Simulation summary

HSE06 run on wurtzite ZnO, silver dopant on a zinc site, +1 charge state, spin-1, near-Cs symmetry finished: net spin on all the Ag atoms = 0.60 electrons, net spin on all the O atoms = 1.36 electrons, net spin on all the Zn atoms = 0.04 electrons
HSE06 run on diamond cubic Si [Fd-3m], substitutional silver adjacent to the hydrogen interstitial, net charge -1, electron spin 1/2, roughly Cs local symmetry (remark: not fully relaxed) finished: net spin on all the Ag atoms = 0.15 electrons, net spin on all the H atoms = 0.02 electrons, net spin on all the Si atoms = 0.82 electrons